First-principles data

compound  space group  system  method  DOS within ~0.4 eV of E$_{F}$ [states/eV per atom]
ordered Ga$_{0.6}$Al$_{0.4}$P$_{0.4}$Sb$_{0.6}$  R3m  Ga$_{\mathrm{Al}}^{0}$ (next to 3 P and 1 Sb), 30 atoms/cell  DFT (PBEsol)  0.051